Computed values

a near-interfacial H_i defect in the SiO2-on-Si(001) structure (model #2) (0.4 Å into Si from interface 2, 2 Si bonds at q = +1, 1 Si bonds at q = -1) was studied in HSE06 (remark: one site in one model; shallow levels aren't counted; its depth differs with its charge), where its q(EF = E_VBM), Si equals 1 e and its defect charge state with the Fermi level at the Si conduction band edge equals -1 e.